Rh3Ga(100) slab [No. 139], slab thickness = 3.8 Å | r2SCAN meta-GGA | average DOS within approximately ±0.2 eV of the Fermi level 1.492 states/eV per atom
Cs2SiH6 [No. 225], Al on the Si site (AlSi), substituted fraction x = 1/8 | r2SCAN+D3(BJ) | energy of substitution 2.05 eV
corundum-type In2O3(0001) slab, slab thickness = 7.3 Å | WC | γ_surf 1.16 J/m²
Heusler TaCo2Al, Ir on the Co site (IrCo), substituted fraction x = 1/16 | r2SCAN meta-GGA | energy of substitution -0.66 eV
TlSe-type InGaTe2(100) slab, slab thickness = 4.1 Å | PET-OMat-S (machine-learned potential) | γ_surf 0.16 J/m²
KCN [Cc], (010) surface, 10.9 Å film | optB86b-vdW | conduction band minimum below the vacuum level 1.32 eV
ZrTiSn2S8 [No. 10], As on the S site (AsS) (next to 2 Sn and 1 Zr), substituted fraction x = 1/16 | rVV10 | energy of substitution 1.85 eV
V2ZnN(11-20) slab [No. 166], slab thickness = 5.7 Å | r2SCAN meta-GGA | average DOS within approximately ±0.2 eV of the Fermi level 0.766 states/eV per atom
Ti2NbCN2 [No. 139], neutral vacancy on the Ti sublattice (VTi), 30-atom simulation cell | HSEsol | average DOS within approximately ±0.4 eV of the Fermi level 0.222 states/eV per atom
Ti3Ta2Ru4Co(110) slab [No. 99], slab thickness = 4.3 Å | r2SCAN meta-GGA | γ_surf 2.30 J/m²
Hf3Ti2S4Se6, Nb substituting for Ti (next to 1 S and 5 Se) in a sheet, 1 in 4 | HSE06 hybrid DFT (remark: doubtful) | E_vac − E_F 5.27 eV
Y4CSeS [Imma] | PET-OMAD-S (machine-learned potential) | transverse elastic wave velocity in the polycrystal 2.879 km s⁻¹ | Debye temperature derived from elastic moduli 333.7 K
Pb2SeTe [No. 59] | GGA-PBEsol | formation energy -0.44 eV/atom
La2Pt3Al4Sn [P-4m2], neutral Al-on-Pt antisite (4-fold site), 30-atom cell | r2SCAN+SOC | average DOS within approximately ±0.4 eV of the Fermi level 0.496 states/eV per atom
ZrAl8B18 [C2/c], middle pair | MS-B86bl | average DOS within approximately ±0.4 eV of the Fermi level 0.135 states/eV per atom
MgZrCu4 [No. 216], neutral Mg on the Zr site (MgZr), 24-atom simulation cell | HSE06 hybrid DFT | average DOS within approximately ±0.4 eV of the Fermi level 0.366 states/eV per atom